Simulation summary

When the gas-phase reaction Rh(iPr-amd)3 + H2 → RhH(iPr-amd)2 + HiPr-amd (iPr-amd: N,N'-diisopropylacetamidinato) is calculated with r²SCAN-D4//PBE0-D3(BJ) (remark: not checked against measurements), the ΔH_298K for the reaction is 66.1 kJ mol⁻¹.
When the gas-phase reaction Si(NMe2)4 + H2S → Si(NMe2)3(SH) + HNMe2 is calculated with ωB97M-V//PBE0-D3(BJ) (remark: not checked against measurements), the ΔH_298K for the reaction is 7.0 kJ mol⁻¹, the reaction Gibbs free energy at 298 K and 1 bar is -5 kJ mol⁻¹, the reaction Gibbs free energy at 500 K and 1 bar is -13 kJ mol⁻¹ and the reaction Gibbs free energy at 700 K and 1 bar is -22 kJ mol⁻¹.
We ran ωB97M(2)//PBE0-D3(BJ) on the gas-phase reaction CoCp(C2H4)2 + NH3 → Co(NH2)(C2H4)2 + CpH (remark: not checked against measurements; far from the other functionals) and found that its ΔH_298K for the reaction is 306.5 kJ mol⁻¹.
We ran PBE0-D3(BJ)//ωB97X-D3(BJ) on the gas-phase insertion WH2Cp2 + SiH2 → WH(SiH3)Cp2 (remark: the same calculation in ωB97M-V missed its lab check on transition metals' reaction enthalpies) and found that its 298 K reaction enthalpy is -278.0 kJ mol⁻¹.
We ran CCSD(T)//PBE0-D3(BJ) on the gas-phase reaction SnH3F → SnH2 + HF (remark: not checked against measurements) and found that its ΔH_298K for the reaction is 120.9 kJ mol⁻¹.
We ran r²SCAN+rVV10//PBE0-D3(BJ) on the gas-phase reaction SiH3N(C(CH3)(NCH3))(CH3) → HMe-amd + SiH2 (HMe-amd: N,N'-dimethylacetamidine) (remark: not checked against measurements) and found that its ΔH_298K of reaction is 293.0 kJ mol⁻¹.
We ran PBE0-D3(BJ) on the gas-phase reaction GeCl3(NHiPr) → GeHCl3 + HN=CMe2 (remark: not checked against measurements) and found that its ΔH_298K for the reaction is 107.8 kJ mol⁻¹ and its entropy change of the reaction at 298 K and 1 bar is 169 J/(mol K).
When the gas-phase reaction BHBr2 → BHBr + Br is calculated with ωB97M-V//PBE0-D3(BJ) (remark: not checked against measurements), the ΔH_298K of reaction is 427.5 kJ mol⁻¹.